We ran DFT-PBEsol on the band of the Si-H stretch of SiH bonded to three Si (2 modes per cell) at the reacting site before the step H* + H* → H2(g) (at the two atoms of one dimer (Si-H and Si-H)) on otherwise clean Si(001)-2×1 (2.4 nm² cell) and found that its average length of the stretching bonds is 1.506 Å.
When the band of the C-H stretch of CH3 bonded to N (2 modes per cell) at the reacting site before the step O-H* + O-SiMe2(NMe2)* → (O)2SiMe2* + HNMe2 (earlier: SiMe2(NMe2)2 binds at O-H and loses NMe2 as HNMe2) on a-SiO₂ terminated by OH at an areal density of 4.1 nm⁻² (lateral cell size 1.5 nm²) is calculated with DFT-PBEsol (remark: one small patch, and a learned potential made the glass), the average length of the stretching bonds is 1.105 Å.